Crystal  Case  Theory  Remark  EB(Al 2p3/2) (adsorbate-free surface E_vac = 0, calibrated to one experimental line) [eV]
clean (0001)-oriented α-Al2O3 surface  surface Al atom (bonded to 3 O, and to Cl of the adsorbate; 0.6 Å above the adsorbate-free surface's top heavy atom; one of 2 alike) beside reacted SiH2Cl2 (split into SiH2 (on O) and 2 × Cl (on Al)), coverage 0.73 per nm²  PBEsol ΔSCF on r²SCAN+rVV10 geometries  its lab check passed, but had no case like this; its calibration, in a metal, may not carry over; other products may be lower  78.32